{"compound": "La2YBi3", "space_group": "P-3m1", "method": "r2SCAN+rVV10", "reflectance (450 nm) [%]": 40, "reflectance (550 nm) [%]": 39, "reflectance (633 nm) [%]": 39, "reflectance (650 nm) [%]": 39}
{"compound": "SrLaVO4", "space_group": "Cc", "method": "r2SCAN+U", "quadrupole coupling size (La) [MHz]": 62.2, "highest NQR line (La) [MHz]": 13.3, "field gradient Vzz (V) [×10²¹ V/m²]": -5.66, "field gradient's asymmetry (V)": 0.55, "quadrupole coupling size (V) [MHz]": 7.12, "highest NQR line (V) [MHz]": 1.48}